{"formula": "tetragonal RbCsSe", "sg": "P4/nmm", "xc": "PBEsol", "energy of formation [eV per atom]": -1.05}
{"formula": "hexagonal SnIrZr", "sg": "P-62m", "xc": "r2SCAN", "energy of formation [eV per atom]": -0.81}
{"formula": "monoclinic monobasic lead sulfate", "sg": "C2/m", "experimental value": "formation enthalpy = -280 kcal/mol (lanarkite)", "xc": "r2SCAN", "energy of formation [eV per atom]": -1.53}
{"formula": "hexagonal Ti4GeSiN2", "sg": "P-6m2", "xc": "r2SCAN", "energy of formation [eV per atom]": -1.28}